{"compound": "Nb2WMo4", "space_group": "Fmm2", "system": "(100) surface, 7.9 Å film", "method": "HISS", "theoretical energy band gap [eV]": 0.00}
{"compound": "orthorhombic intermetallic Pd13In3", "space_group": "Amm2", "system": "neutral Pd vacancy (site 5 of 7), supercell size: 32 atoms", "method": "r²SCAN+D3(BJ)-ATM", "electronic density of states near the Fermi level (within about 0.4 eV) [states/eV per atom]": 0.734}